First-principles data

compound	space group	method	result
LiFeAsO4	Imma	r2SCAN+U	largest site-resolved magnetic moment 3.47 μ_B; saturation magnetisation μ_0M_s 0.00 T; magnetic energy difference ΔE = E_other − EFM (lowest-energy other order) -13 meV per magnetic atom
Gd2Au	Pnma	DFT (r2SCAN)	largest site-resolved magnetic moment 7.18 μ_B; absolute value of the spin polarization at EF 0.0 %